| Formula | Symmetry | System | Functional | Calculated smallest direct gap [eV] |
|---|---|---|---|---|
| NaLi2LaBi2 | P-3m1 | on the lattice of NaLi2LaSb2 | HSE06 | 1.260 |
| SnPbSi2O8 | C2/m | on the lattice of SnGeSi2O8 | B1WC | 4.148 |
| wurtzite BeS | P63mc | - | HSE06 | 6.241 |
| Rb2ZnGeS4 | I-42m | lattice fixed to that of Rb2ZnGeSe4 | r2SCAN | 2.960 |